Simulation summary

At the optB88-vdW//r2SCAN+rVV10 level, the reaction Ru(tmm)(CO)3 → C7H5O3Ru* + H* (by C-H scission; Ru(tmm)(CO)3 = tricarbonyl(trimethylenemethane)ruthenium) at a full inhibitor layer of butanal (bound by butanal → C4H7O* + ½ H2; 4.0 per nm²) on clean (110) facet of W (slab cell with a surface area of 1.48 nm²) (remark: not checked against measurements; the inhibitors move aside, over an unknown barrier) shows a reaction energy with the products still adsorbed, referenced to the separated reactants of 1.30 eV.

According to transition-state theory on optB88-vdW//r2SCAN+rVV10, the reaction [CHO2]* + MoCl5 → Cl* + [CHO2]MoCl4* at a full inhibitor layer of HCOOH (bound by HCOOH → CHO2* + ½ H2; 5.6 per nm²) on bare TiN(100) (1.78 nm² cell, gas at 10 Pa) (remark: not checked against measurements; each molecule is taken to wait as the bound ion; from a constrained structure, not a true saddle; the adsorbed precursor is ionized, so this holds only at about one per cell; with estimated vibrations) has a kB T² d ln k/dT for the reaction from the adsorbed state at 400 °C of 1.16 eV, a lg(k/s⁻¹) for the reaction starting from the adsorbed state, 400 °C of 2.6 and a log10 of the site-normalized forward reaction rate in s⁻¹ at 400 °C, treating the reaction as irreversible of -1.1.

According to HSE06 on r2SCAN geometries, an O atom (bonded to 1 Ga and 3 Zn; 2.71 Å from the defect) at an O vacancy holding one H (charge -1; as H on metal; the missing O was bonded to 1 In, 1 Ga and 1 Zn; nearest metals Ga at 1.8 Å, Zn at 2.1 Å, In at 2.7 Å, In at 3.0 Å and Zn at 3.0 Å) in amorphous In-Ga-Zn-O (In:Ga:Zn = 5:1:6) (remark: such values missed their lab check; a learned potential made the glass; it may ionize in a larger cell; metals trap two of the electrons, and in HSE06 such forms are almost never as stable as charge +1; includes a lasting rearrangement of the glass) has a C_Q(¹⁷O) of -3.34 MHz.

At the r²SCAN level, an In atom (neighbours O at 2.06, 2.09 and 2.19 Å; nearest metal In at 3.02 Å; 2.47 Å from the defect) with the most spin in its sphere at an O vacancy holding one H (charge 0; as H on metal; the missing O was bonded to 2 In and 2 Zn; nearest metals Zn at 1.9 Å, In at 2.0 Å, In at 2.5 Å, Zn at 2.8 Å and In at 3.5 Å) in InGaZnO4 quenched into the amorphous state at 270 K ps⁻¹ (remark: not checked against measurements; a learned potential made the glass; this method's Ga and In couplings were 30 to 70% too small in two measured radicals; the isotropic part lacks core polarization; this form is never the stable one in HSE06) shows an isotropic part of the ¹¹⁵In hyperfine tensor of 4487 MHz, a ¹¹⁵In A-tensor principal value (smallest by absolute value) of 4384 MHz, a second-strongest principal hyperfine coupling to the indium-115 nucleus of 4386 MHz and a principal value of A(¹¹⁵In) with the largest magnitude of 4690 MHz.

At the r²SCAN level, CoSi2 in Fm-3m (fluorite-type structure, in biaxial tension in (111), equal strains in the plane, free along its normal) (remark: past the first instability in r2SCAN) shows a ΔV/V0 at 6% biaxial strain of 8.4 %, a ΔV/V0 at 8% biaxial strain of 11.6 %, a ΔV/V0 at 10% biaxial strain of 15.0 %, a ΔV/V0 at 12% biaxial strain of 18.6 %, a ΔV/V0 at 14% biaxial strain of 22.4 % and a ΔV/V0 at 16% biaxial strain of 26.1 %.

According to GGA-PBEsol, wurtzite Ga0.75Sc0.25N with In on 4.17% of the cation sites (stress-free, one quasi-random Ga34Sc12In2N48 cell) (remark: not checked against measurements) has a kt² of 6.9 %.

At the r2SCAN+rVV10 level, the band of the O-H stretch of OH bonded to Si (9 modes per cell) on OH–Si(111) with one OH on every atop site (A_cell = 1.2 nm²) (remark: an idealized termination) shows an intensity-weighted centroid of the harmonic frequencies of 3769 1/cm, a Morse estimate of the anharmonic vibrational wave number of 3580 1/cm and a harmonic vibrational frequency upon H-to-D isotopic substitution of 2744 1/cm.

According to B2GP-PLYP-D3(BJ)//ωB97X-D3(BJ), the gas-phase dissociative ionization e⁻ + HfCp2Br → HfCp2⁺ + Br + 2 e⁻ (remark: not checked against measurements) has a thermochemical threshold Eth(0 K) of 10.20 eV.

According to r2SCAN+rVV10, one H2O molecule in organosilicate glass (SiCOH) with CH3/Si = 2/3 (Si27C18O45H54 model) (bottleneck of one cell, centre to nearest atom in the undisturbed glass: 2 Å, closest contact: H–H 2.08 Å, transition state) (remark: the glass is a bond-switching model; a lower path may be missing) has a Bader charge q_mol of the molecule of -0.01 e, a max. bond length (molecule) of 0.968 Å, a largest atomic displacement u_max (glass atoms only) of 1.40 Å and a glass deformation energy E_def of 0.22 eV.

At the vdW-DF2 level, MoF6 adsorbed on bare Ir(111) (coverage 0.98 per nm², intact) (remark: the same calculation in r2SCAN+rVV10 missed its lab check; partly dissociated, with a bond stretched by over 18%) shows an energy of adsorption, negative when adsorption is favorable of -0.20 eV.

At the ωB97M(2)//PBE0-D3(BJ) level, the gas-phase reaction Ge(hmds)2 + NH3 → Ge(NH2)(hmds) + SiMe3(NHSiMe3) (hmds: bis(trimethylsilyl)amido) (remark: not checked against measurements; the barrier from the reactants' complex may be much higher) shows a single-step enthalpy of the transition state relative to separated reactants at 298 K of 35.9 kJ mol⁻¹.

At the r2SCAN+rVV10 level, a rearranged form of bare β-Ga2O3(010), after adsorbing 15.3 HCl per nm² (1.37 nm² cell) (remark: a rebuilt layer, which a real surface needn't reach) shows a no. of broken back bonds (whole cell) of 20.